{"compound": "RhCo11", "space_group": "Pmm2", "system": "at 15 GPa", "method": "DFT (LDA)", "electronic density of states near the Fermi level (within about 0.4 eV) [states/eV per atom]": 1.356, "spin polarization near E_F [%]": 3.83, "largest local magnetic moment (spin contribution) [μB]": 1.514}
{"compound": "orthorhombic In3Pd5", "space_group": "#55", "system": "+1% biaxial strain in the (010) plane", "method": "DFT (LDA)", "electronic density of states near the Fermi level (within about 0.4 eV) [states/eV per atom]": 0.353}